Calculated properties

| crystal | system | theory | remark | lower limit of log10 of the uptake rate on Cu(111) over that on SiOCH (150 °C) | lower limit of log10 of the uptake rate on Cu(111) over that on SiOCH (250 °C) | lower limit of log10 of the uptake rate on Cu(111) over that on SiOCH (350 °C) | upper limit of log10 of the uptake rate on Cu(111) over that on SiOCH (150 °C) | upper limit of log10 of the uptake rate on Cu(111) over that on SiOCH (250 °C) | upper limit of log10 of the uptake rate on Cu(111) over that on SiOCH (350 °C) |
|---|---|---|---|---|---|---|---|---|---|
| Cu(111) (bare) versus SiOCH, represented by methylated amorphous SiO2 with 2.8 Si–CH3 and 1.4 OH per nm² | initial uptake of AlCl3 after the inhibitor (dimethylamino)trimethylsilane (100 Pa; a layer with a one-molecule gap in each cell wherever it stays, which leaves SiOCH with none), precursor at 10 Pa | transition-state theory on optB88-vdW//r2SCAN+rVV10 (no better than guessing on published processes) | r2SCAN+rVV10 missed its lab check on sticking probabilities; first steps on ideal surfaces, not a film's selectivity; one patch of a glass that a learned potential made; the limits are for a further step that takes 1 s or no time; the slab may have a lower form; this approach missed its lab check on selectivity; uptake on Cu(111) may be too high | -3.8 | -6.1 | -7.6 | 0.0 | 0.0 | 0.0 |